With DFT (PBEsol), we obtain for Ba<sub>2</sub>Sr<sub>3</sub>Pd(100) (Immm, orthorhombic) (d<sub>slab</sub> = 4.4 Å) a surface energy σ of 0.5 J/m².
Calculations on Ba<sub>8</sub>SbAs<sub>3</sub>H<sub>4</sub> (I4mm, tetragonal) with mBEEF (remark: doubtful: it includes the strain energy of another functional's geometry) yield a ΔH<sub>mix</sub> relative to Ba<sub>2</sub>SbH (P4/nmm) and Ba<sub>2</sub>AsH (P4/nmm) of 6.008 meV/atom.
Calculations on a sheet of Pb2Bi2S5 (P-3m1) (1 layer) with DFT-LDA yield a computed min. direct gap of 0.918 eV.
Calculations on a substitutional lead impurity at the tungsten site in WRh<sub>3</sub> (P6<sub>3</sub>/mmc, hexagonal) (1-in-6 replacement) with rev-vdW-DF2 yield a density of electronic states g(E) within roughly 0.4 eV on either side of the Fermi level of 0.694 states/eV per atom.